formula & space group & system & method & remark & result \\
\hline
La$_{5}$Pd$_{2}$Au & No. 140 & neutral missing Pd atom, 32 atoms/cell & vdW-DF-cx & - & density of states within about 0.4 eV of the Fermi level 1.218 states/eV per atom \\
CaNi$_{3}$O$_{4}$ & No. 223 & P substituting for O, 1 of 16 replaced & GGA-PBEsol & - & density of states within about 0.4 eV of the Fermi level 0.430 states/eV per atom; spin polarisation near the Fermi level 0.45 %; net spin moment of the cell 0.536 μB; largest spin moment on one atom 0.105 μB \\
La$_{12}$Y$_{3}$In & No. 123 & neutral missing La atom (site 4 of 5), 32 atoms/cell & GGA-PBEsol & - & density of states within about 0.4 eV of the Fermi level 1.452 states/eV per atom \\
HfAuIn & I4/mmm & neutral In-on-Hf antisite, 30-atom cell & r²SCAN+SOC & - & density of states within about 0.4 eV of the Fermi level 0.351 states/eV per atom \\
MgZr$_{2}$N$_{3}$ & No. 62 & - & HSE & - & density of states within about 0.4 eV of the Fermi level 0.145 states/eV per atom \\
Sc$_{2}$NiAg & No. 123 & neutral missing Sc atom, 32 atoms/cell & BEEF-vdW & - & density of states within about 0.4 eV of the Fermi level 0.776 states/eV per atom \\
WMo2VSe8 & P3m1 & Ta substituting for Mo (site 2 of 2), 1 in 6 & r²SCAN & - & density of states within about 0.4 eV of the Fermi level 0.199 states/eV per atom; spin polarisation near the Fermi level -3.80 %; net spin moment of the cell 2.964 μB; largest spin moment on one atom 1.103 μB \\
Pt5Se8Te2 & P3m1 & Cl substituting for Se (site 2 of 8), 1 in 32 & r²SCAN & - & density of states within about 0.4 eV of the Fermi level 0.313 states/eV per atom \\
NiCu$_{2}$In & No. 123 & - & HSE & - & density of states within about 0.4 eV of the Fermi level 0.349 states/eV per atom \\
RhPt2Ni5 & I4/mmm & - & HISS & - & density of states within about 0.4 eV of the Fermi level 0.322 states/eV per atom; spin polarisation near the Fermi level -22.13 %; largest spin moment on one atom 1.266 μB \\
Zr$_{3}$AuC & No. 63 & neutral Au-on-Zr antisite defect (14-fold site), 30 atoms/cell & HSE & - & density of states within about 0.4 eV of the Fermi level 0.498 states/eV per atom \\
Ti$_{3}$AlC & No. 166 & - & LDA & - & density of states within about 0.4 eV of the Fermi level 0.701 states/eV per atom \\
Ca3Ni6Cu2Al & C2/m & neutral Ca vacancy (16-fold site), 36-atom cell & HSE12 & - & density of states within about 0.4 eV of the Fermi level 0.292 states/eV per atom \\
Pd$_{4}$Zn$_{2}$GaSn & No. 123 & - & MGGAC & - & density of states within about 0.4 eV of the Fermi level 0.355 states/eV per atom \\
Mg$_{2}$Ga & No. 157 & neutral Mg-on-Ga antisite defect (site 2 of 2), 54 atoms/cell & r²SCAN & doubtful: the cells may differ in a second way, such as a distortion that only some of them made, so their differences needn't come from the stated change & density of states within about 0.4 eV of the Fermi level 0.312 states/eV per atom \\
CaCoGa$_{4}$ & No. 51 & - & r²SCAN & - & density of states within about 0.4 eV of the Fermi level 0.315 states/eV per atom \\
Hf$_{4}$ZnN$_{2}$S & No. 187 & neutral interstitial N, 32 atoms/cell & GGA-PBEsol & - & density of states within about 0.4 eV of the Fermi level 0.303 states/eV per atom \\
MgSc$_{3}$S & No. 221 & Mn substituting for Mg, 1 of 8 replaced & GGA-PBEsol & doubtful & density of states within about 0.4 eV of the Fermi level 0.880 states/eV per atom \\
Ba6RhPd2Au & R3 & neutral N interstitial, 30-atom cell & r²SCAN & - & density of states within about 0.4 eV of the Fermi level 0.550 states/eV per atom \\
Pd$_{13}$Te$_{3}$ & No. 227 & Cl substituting for Te (site 2 of 2), 1 of 6 replaced & GGA-PBEsol & - & density of states within about 0.4 eV of the Fermi level 0.640 states/eV per atom \\
Ta5NbN3 & R3 & neutral N vacancy, 36-atom cell & r²SCAN+SOC & - & density of states within about 0.4 eV of the Fermi level 0.434 states/eV per atom \\
MgAg$_{2}$TeSe$_{4}$ & No. 74 & In substituting for Mg, 1 of 4 replaced & GGA-PBEsol & - & density of states within about 0.4 eV of the Fermi level 0.244 states/eV per atom \\
Ca3Sn5 & Cmcm & - & LAK & - & density of states within about 0.4 eV of the Fermi level 0.353 states/eV per atom \\
ScAuAl & No. 190 & - & HSE & - & density of states within about 0.4 eV of the Fermi level 0.339 states/eV per atom \\